{"formula": "O1 Sc1 Se1", "sg": "Cmce", "xc": "HISS", "average volume per atom [Å3/atom]": 15.3}
{"formula": "cobalt monoboride", "sg": "Pnma", "xc": "WC", "average DOS within approximately ±0.2 eV of the Fermi level [states/eV per atom]": 0.208}
{"formula": "C4 Nb1 Si1 Zr2", "sg": "P3m1", "xc": "MACE-MPA-0 (machine-learned potential)", "single-crystal elastic constant C44 [GPa]": 26.12, "ν_VRH": 0.399, "polycrystalline P-wave velocity [km/s]": 6.275, "transverse sound velocity vt of the polycrystalline aggregate [km/s]": 2.578, "Debye temperature (elastic) [K]": 355.8}
{"formula": "Al1 Fe1 O4", "sg": "P2_1/c", "xc": "PBEsol", "remark": "not the ground state", "wavenumber of the lowest-lying optical phonon at the Brillouin zone centre (negative if imaginary) [1/cm]": 134.7}
{"formula": "Ba1 Ca1 Mg1 Te3", "sg": "Cmcm", "case": "+3% biaxial strain in (100), no Poisson relaxation", "xc": "r2SCAN", "remark": "without LO-TO splitting", "highest-frequency Γ mode without LO–TO splitting [1/cm]": 273}
{"formula": "Ir1 Ni5", "sg": "Cmmm", "case": "(010) plane strained biaxially by -0.75%", "xc": "HSE06", "remark": "doubtful: the cell isn't fully relaxed", "computed band gap Eg [eV]": 0.00}
{"formula": "C3 Mo1 Nb1 W1", "sg": "Cm", "xc": "PBEsol", "E_form [eV per atom]": -0.22}
{"formula": "In4AlN5", "sg": "Imm2", "xc": "MS-PBEl", "average volume per atom [Å3/atom]": 14.7}
{"formula": "Pt1 S4 Sn1", "sg": "C2/m", "xc": "LDA", "average volume per atom [Å3/atom]": 19.7}
{"formula": "Ge2 Hf1 O8 Ti1", "sg": "I-4", "xc": "r2SCAN", "remark": "without LO-TO splitting", "highest-frequency Γ mode without LO–TO splitting [1/cm]": 809}
{"formula": "Au5 F8 La1", "sg": "I-4m2", "xc": "r2SCAN", "hole conductivity effective mass (directional harmonic mean) [m₀]": 1.860}
{"formula": "Ba2 Bi1 K2 Sb1", "sg": "P-4m2", "case": "(100) plane strained biaxially by -0.75%", "xc": "PBEsol", "wavenumber of the lowest-lying optical phonon at the Brillouin zone centre (negative if imaginary) [1/cm]": 28.71}
{"formula": "Al2SSe2", "sg": "Cc", "case": "-2% biaxial strain in the (010) plane", "xc": "PET-MAD-S 1.6 (machine-learned potential)", "elastic strain energy [meV atom⁻¹]": 4.877, "average of the two in-plane principal stresses (tension taken as positive) [GPa]": -1.642}
{"formula": "Bi1 Nb1 Os1", "sg": "F-43m", "case": "with the lattice vectors of NbOsSb", "xc": "HSE06", "computed direct band gap [eV]": 2.193}
{"formula": "Fr2 I6 In1 Tl1", "sg": "Fm-3m", "xc": "PBEsol+D3(BJ)-ATM+SOC", "hole conductivity effective mass (directional harmonic mean) [m₀]": 0.400, "Hill shear modulus [GPa]": 6.91, "Hill-averaged Young's modulus [GPa]": 18.48, "single-crystal elastic constant C11 [GPa]": 40.36, "single-crystal elastic constant C12 [GPa]": 8.27}
{"formula": "AgF", "sg": "P63/mmc", "case": "-1.2% biaxial strain in the (0001) plane", "xc": "r2SCAN", "computed band gap Eg [eV]": 0.26, "measured": "unstrained AgF (Fm-3m): band gap = 2.8 eV"}
{"formula": "Ag1 Au2 I1 Se3 Te1", "sg": "Cm", "case": "uniaxially strained by -1.5% along [001]", "xc": "r²SCAN+SOC", "elastic strain energy [meV atom⁻¹]": 0.134, "uniaxial stress (tension positive) [GPa]": -0.086}
{"formula": "K2NaN9", "sg": "C2/m", "xc": "PET-OMat-S (machine-learned potential)", "Hill shear modulus [GPa]": 6.14, "Hill-averaged Young's modulus [GPa]": 16.63, "maximum phonon frequency at Γ (simulation cell) [1/cm]": 2181, "excess enthalpy over a mechanical mixture of R-3m KN3 and R-3m NaN3 [meV atom⁻¹]": 3.615, "ν_VRH": 0.354, "polycrystalline P-wave velocity [km/s]": 4.062}
{"formula": "BaCa2Mg", "sg": "Fm-3m", "xc": "HSE06", "average DOS within approximately ±0.2 eV of the Fermi level [states/eV per atom]": 0.594, "Hill shear modulus [GPa]": 9.45, "Hill-averaged Young's modulus [GPa]": 23.73, "single-crystal elastic constant C11 [GPa]": 23.03, "single-crystal elastic constant C12 [GPa]": 12.74, "single-crystal elastic constant C44 [GPa]": 14.19}
{"formula": "As7 Ga2 In5", "sg": "I-4m2", "xc": "B1WC", "computed direct band gap [eV]": 0.345}
{"formula": "SnTaNbO6", "sg": "Cm", "case": "+1% biaxial strain in the (001) plane, other dimensions held", "xc": "SevenNet-l3i5 (machine-learned potential)", "elastic strain energy [meV atom⁻¹]": 2.116, "average of the two in-plane principal stresses (tension taken as positive) [GPa]": 2.209}
{"formula": "Cd7 Hg1 Te8", "sg": "P3m1", "xc": "r2SCAN", "computed band gap Eg [eV]": 0.75}
{"formula": "BaGeAs2O8", "sg": "C2/m", "xc": "r2SCAN", "density [g cm⁻³]": 4.823, "average nearest-neighbor distance [Å]": 1.787, "unit-cell parameter a [Å]": 8.106, "lattice parameter b [Å]": 5.324, "c lattice constant [Å]": 7.813, "lattice angle β of the conventional cell [degrees]": 94.99}
{"formula": "Cd3 Mg2 S5", "sg": "R-3m", "xc": "PBEsol", "ε(0)": 23.3}